Calculated properties

* Cd2MgSe3 (space group P6_3mc): SevenNet-l3i5 (machine-learned potential) mean atomic volume 29 Å³/atom
* SnBaO2 (space group P4mm), (001) in-plane biaxial strain of -2.25%: PBE+D3 calculated band gap 1.1 eV
* ordered Ge0.25Si0.75O2 (space group P2/m): r2SCAN lattice parameter a 4.236 Å, b lattice parameter 2.724 Å, c 8.495 Å, theoretical density 4.825 g/cc, average nearest-neighbor distance 1.786 Å, conventional unit cell angle β 90.25 degrees
* TaTiO4 (space group R-3m): CHGNet 0.3.0 (machine-learned potential) shear modulus (VRH average) 80.25 GPa, E_VRH 217.8 GPa, stiffness matrix element C11 351.4 GPa, stiffness matrix element C12 167.3 GPa, stiffness matrix element C13 227.8 GPa, stiffness matrix element C33 350.8 GPa
* A-type Y2O3 (space group P-3m1), +3% biaxial strain in the (11-20) plane, other dimensions held: GW (G₀W₀@PBEsol) calculated direct band gap 5.685 eV; vs measured: unstrained Y2O3 (Ia-3): band gap 5.6 eV (approximate value)
* cubic perovskite cesium cadmium fluoride (space group Pm-3m): PBEsol lattice parameter a 4.458 Å, theoretical density 5.667 g/cc, average nearest-neighbor distance 2.413 Å, shortest center-to-vertex distance in the Cd coordination polyhedron 2.229 Å, distance from cadmium to the furthest atom in its first coordination sphere 2.229 Å; vs measured: a = 4.465 Å (cubic perovskite), density 5.639 g/cm³ (perovskite (cubic), 298 K, X-ray)
* Nb2WC3 (space group P-3m1), (0001) in-plane biaxial strain of -1%: PBEsol DOS near EF (about ±0.2 eV) 0.412 states/eV per atom
* GeNbAsO6 (space group P312): PBE minimum optical phonon frequency ω_min at the Γ point (imaginary modes negative) -112.2 cm-1